At the PET-MAD-S 1.6 (machine-learned potential) level, RaSr2PdO5 (Immm) (+1.6% uniaxial strain along [010], other dimensions held) shows a strain energy of 2.093 meV atom⁻¹ and a uniaxial stress (tension positive) of 2.658 GPa. According to PET-OMat-S (machine-learned potential), V2GaS4 (I4_1/amd) (+1% strain applied along the [110] axis) has a strain energy of 0.498 meV atom⁻¹ and a uniaxial stress (tension positive) of 0.875 GPa. According to SevenNet-0 (machine-learned potential), La4IrRh3Au2 (Cm) (+0.75% uniaxial strain along [100]) has a strain energy of 0.191 meV atom⁻¹ and a uniaxial stress (tension positive) of 0.337 GPa. According to DFT-r2SCAN, Ag4Ge2S4TeSe (Cm) ((001) biaxial strain, ε = -1%) has a strain energy of 1.181 meV atom⁻¹ and an average in-plane normal stress (+ tensile, − compressive) of -0.754 GPa. At the DFT-PBEsol level, Ca8Co (Fm-3m) (+1.5% uniaxial strain along [110], other dimensions held) shows a strain energy of 0.980 meV atom⁻¹ and a uniaxial stress (tension positive) of 0.538 GPa. According to r²SCAN+D3(BJ), TeBr (C2/m) (sheared by +3.38% between the [010] and [100] axes) has a strain energy of 1.594 meV atom⁻¹ and a shear component of the stress tensor of 0.453 GPa. At the MACE-MPA-0 (machine-learned potential) level, Co2ZrSi2 (I4/mmm) (+3% biaxial strain in the (100) plane) shows a strain energy of 25.39 meV atom⁻¹ and an average in-plane normal stress (+ tensile, − compressive) of 9.217 GPa. At the PET-OMat-S (machine-learned potential) level, Co5Ni3Pt2 (Amm2) (sheared by +4.5% between the [010] and [001] axes) shows a strain energy of 6.992 meV atom⁻¹ and a shear component of the stress tensor of 4.111 GPa. At the Stillinger-Weber (force field) level, CdZn5Se4Te2 (P31m) ((0001) biaxial strain, ε = +1.6%) shows a strain energy of 5.344 meV atom⁻¹ and an average in-plane normal stress (+ tensile, − compressive) of 2.051 GPa. At the MACE-MPA-0 (machine-learned potential) level, TaNiGa (Cmcm) ((010) biaxial strain, ε = -3%) shows a strain energy of 15.55 meV atom⁻¹ and an average in-plane normal stress (+ tensile, − compressive) of -6.129 GPa. At the DFT-PBEsol level, kesterite CZTSe (-2% strain applied along the [100] axis) shows a strain energy of 1.196 meV atom⁻¹ and a uniaxial stress (tension positive) of -0.809 GPa. At the vdW-DF-cx level, NaHCl2 (Pnnm) (+4.5% uniaxial strain along [010], other dimensions held) shows a strain energy of 3.817 meV atom⁻¹ and a uniaxial stress (tension positive) of 1.255 GPa. At the DFT (LDA) level, MgZnSSe (Pm) ((001) biaxial strain, ε = -1.6%) shows a strain energy of 4.105 meV atom⁻¹ and an average in-plane normal stress (+ tensile, − compressive) of -1.848 GPa. At the SevenNet-l3i5 (machine-learned potential) level, SrCaIrGaO6 (Cm) (under uniaxial strain of +2% in the [001] direction, other dimensions fixed) shows a strain energy of 3.909 meV atom⁻¹ and a uniaxial stress (tension positive) of 5.117 GPa. At the DFT-PBEsol level, infinite-layer LaNiO2 (+0.8% strain applied along the [001] axis) (remark: doubtful) shows a strain energy of 0.561 meV atom⁻¹ and a uniaxial stress (tension positive) of 1.796 GPa. At the PET-OMAD-S (machine-learned potential) level, Ge2Sn3C3 (Pm) (+0.75% strain applied along the [100] axis) shows a strain energy of 0.321 meV atom⁻¹ and a uniaxial stress (tension positive) of 0.768 GPa.